DFT results

Al16La4Ni3 (P4/mmm, no. 123) was studied in DFT-r2SCAN, where its bare Drude plasma energy equals 2.89 eV, its lowest bare plasma energy over all polarisations equals 1.82 eV, its lowest plasmon energy equals 14.56 eV, its percentage of solar radiation absorbed by an opaque slab equals 41 %, its daylight transmittance of a 10 nm film equals 15 % and its width of the hyperbolic region equals 0.00 eV. hilgardite-type B5BrCa2O9 was studied in DFT-r2SCAN, where its hydrostatic pressure coefficient of the energy gap equals 114 meV/GPa, its computed slope of E_g versus the natural logarithm of volume equals -8.10 eV, its computed slope of the minimum direct gap vs. ln(V/V_0) equals -8.10 eV and its bulk modulus equals 70.8 GPa.